[DFT-LDA] TlIrCrO6 (P312, No. 149), Cu_i^0 center, 27-atom supercell, referenced to the pure elements (remark: doubtful: it includes the strain energy of another functional's geometry): defect formation energy = -0.09 eV